LaAl2C2 (P-3m1, no. 164), (10-11)-oriented surface, 11.0 Å slab / PBEsol / γ_surf 1.44 J/m^2
TaIrZn2 (I-4m2, no. 119), (100)-oriented surface, 4.2 Å slab / vdW-DF-C09 (remark: doubtful: it includes the strain energy of another functional's geometry) / γ_surf 2.63 J/m^2
ScPd7As2 (I4/mmm, no. 139), (100)-oriented surface, 6.0 Å slab / r2SCAN / γ_surf 1.32 J/m^2
RbKNaSb (P-3m1, no. 164), (10-10)-oriented surface, 14.6 Å slab / PBEsol / γ_surf 0.47 J/m^2
WRh2Cu (I4/mmm, no. 139), (100)-oriented surface, 9.6 Å slab / r2SCAN+SOC / γ_surf 2.83 J/m^2
LaFe2Si (R-3m, no. 166), (11-20)-oriented surface, 6.1 Å slab / r2SCAN+rVV10 / γ_surf 1.71 J/m^2
Ca2PN3 (Cmce, no. 64), (001)-oriented surface, 16.8 Å slab / PET-OMAD-S (machine-learned potential) / γ_surf 1.19 J/m^2
Ti2TaCo3 (P4/mmm, no. 123), (101)-oriented surface, 5.5 Å slab / PBEsol / γ_surf 2.71 J/m^2
IrIn3 (Pnma, no. 62), (010)-oriented surface, 4.2 Å slab / HSE06 (remark: doubtful: it includes the strain energy of another functional's geometry) / γ_surf 1.03 J/m^2
Zr3O (R-3c), (10-10) surface, 4.8 Å film / HSE06 (remark: doubtful: it includes the strain energy of another functional's geometry) / γ_surf 1.90 J/m^2
LaAgSeTe (R-3m, no. 166), (11-20)-oriented surface, 11.8 Å slab / r2SCAN+rVV10 / γ_surf 0.59 J/m^2
HfCo2Al5 (I4/mmm, no. 139), (100)-oriented surface, 5.9 Å slab / PBEsol / γ_surf 2.21 J/m^2
Hf2WGa2 (P4/mbm, no. 127), (100)-oriented surface, 13.8 Å slab / LDA (remark: doubtful: it includes the strain energy of another functional's geometry) / γ_surf 2.79 J/m^2
CdInSbSe (R3m, no. 160), (11-20)-oriented surface, 6.7 Å slab / PET-OMat-S (machine-learned potential) / γ_surf 0.28 J/m^2
YRe4Si2 (P42/mnm, no. 136), (001)-oriented surface, 4.1 Å slab / HSE06 (remark: doubtful: it includes the strain energy of another functional's geometry) / γ_surf 3.08 J/m^2
Au5Ag6Cu (Immm, no. 71), (001)-oriented surface, 12.0 Å slab / EAM (force field) / γ_surf 1.09 J/m^2